Q³ α-cristobalite SiO2(101) surface (4.9 SiOH nm⁻²), loss peak (mostly the symmetric C-H stretch of CH3 bonded to Si) in the infrared difference spectrum (after less before, reacting groups only, field normal to the surface, 20 cm-1 line width) of the step O-SiMe3* + HfCl4 → O-HfCl3* + SiMe3Cl (earlier: SiMe3(NMe2) binds at O-H and loses NMe2 as HNMe2), A_cell = 1.6 nm² | r2SCAN+rVV10 (remark: such values missed their lab check in r2SCAN+rVV10; the product may have lower forms) | vibrational frequency in the harmonic approximation: 3010 cm⁻¹